Within HSE06, an As atom (bonded to 1 Al at 2.47 Å, 1 As at 2.55 Å, 1 Ga at 2.55 Å and 1 In at 2.75 Å; 2.5 Å from the defect's centre; 1.1 Å into the In0.5Ga0.5As from the interface) at an As dangling bond (backed by one Al, one Ga and one In) (charge +1; 0.9 Å into the In0.5Ga0.5As from the interface) in a stack of Al2O3 on As-terminated In0.5Ga0.5As(001) (remark: one small model of the interface; the alloy is an ordered stand-in; atoms move off their sites; the defect has rebonded away from its first site) is found to have an intrinsic-atomic-orbital (IAO) charge of As (ground state) of -0.14 e.